Calculated properties

c-BN, Ir(B) center by HSE06 hybrid DFT -> distance from the Ir atom to its nearest neighbour, N (charge -1) 1.91 Å, displacement of the Ir atom from the lattice site (charge -1) 0.00 Å, distance from the Ir atom to its nearest neighbour, N (charge -2) 1.91 Å, displacement of the Ir atom from the lattice site (charge -2) 0.10 Å